First-principles data

| Crystal | Case | Functional | Remark | In-O bond length (min) [angstrom] | Maximum In–O bond length [angstrom] |
|---|---|---|---|---|---|
| amorphous InGaZnO<sub>4</sub> with a surface OH density of 6.9 nm⁻² | surface In atom (bonded to 5 O; 4.1 Å below the adsorbate-free surface's top heavy atom; one of 2 alike) beside the adsorbed product of the step O-H* + O-Mg(C5H5)* → (O)2Mg* + CpH (earlier: MgCp2 binds at O-H and loses Cp as CpH), coverage 0.86 per nm² | r²SCAN+rVV10 | one small patch, and a learned potential made the glass; the surface is metastable, as it has a lower form; the product may have lower forms | 2.09 | 2.18 |